Calculated properties

* triclinic Re2SSeTe2 (P-1, No. 2): DFT (r2SCAN) electron effective mass m* 1.36 m_e
* BeZn2SeTe2 (P3m1): DFT (PBEsol) electron effective mass m* 0.12 m_e
* monoclinic Ca6SeTe5 (C2/m, No. 12): DFT (r2SCAN) (remark: doubtful) electron effective mass m* 0.37 m_e
* tetragonal CsFI2 (P4/mmm, No. 123): DFT (LDA) electron effective mass m* 0.27 m_e
* monoclinic In8S3Se3Te2 (Cm, No. 8), two-dimensional structure, 2-layer: DFT (LDA) electron effective mass m* 0.17 m_e
* monoclinic AlNaSe2 (C2/m, No. 12): TM electron effective mass m* 0.30 m_e
* tetragonal CdNa2Se4Si (I-4, No. 82): DFT (PBEsol) electron effective mass m* 0.22 m_e
* scheelite-type ScVO4 (I41/a): hybrid DFT (HSE06) (remark: doubtful) electron effective mass m* 3.25 m_e
* Cu2HfSe3 (P21/m): rVV10 electron effective mass m* 0.44 m_e
* hexagonal AsClSe (P63mc, No. 186): rVV10 electron effective mass m* 0.32 m_e
* orthorhombic Br3K2Tl (Immm, No. 71): mTASK electron effective mass m* 0.56 m_e
* monoclinic Hf3S3Se5Ti (Pm, No. 6), two-dimensional structure, 1-layer slab: HSE06+D3(BJ) electron effective mass m* 0.40 m_e
* monoclinic BeBr3Tl (C2/m, No. 12): r2SCAN+rVV10 electron effective mass m* 0.49 m_e
* trigonal CaGeO6Se (P312, No. 149): DFT (LDA) electron effective mass m* 0.62 m_e
* rhombohedral Au3Na2RbSb2 (R-3m, No. 166): DFT (r2SCAN) (remark: doubtful) electron effective mass m* 0.22 m_e
* monoclinic Ca3MgMo4O16 (C2, No. 5): DFT (PBEsol) (remark: doubtful) electron effective mass m* 8.19 m_e
* monoclinic S4SnZr (C2/c, No. 15), two-dimensional structure, 2-layer: rev-vdW-DF2 electron effective mass m* 0.54 m_e
* RhTeBr (P3m1): DFT (LDA) electron effective mass m* 0.86 m_e
* monoclinic BiTe2 (C2/m, No. 12), two-dimensional structure, 3-layer: r2SCAN+D3(BJ) (remark: doubtful) electron effective mass m* 0.41 m_e
* SrCaSb (I4/mmm): TASK electron effective mass m* 0.75 m_e
* tetragonal SSeTe2Zn4 (I-42m, No. 121): hybrid DFT (HSE06) electron effective mass m* 0.16 m_e
* tetragonal AlO6TaZr (P42nm, No. 102): DFT (LDA) electron effective mass m* 1.07 m_e
* rhombohedral Cl2FrK (R-3m, No. 166): DFT (r2SCAN) electron effective mass m* 0.41 m_e
* monoclinic AlGaIn2SSe3 (Pm, No. 6): DFT (LDA) electron effective mass m* 0.15 m_e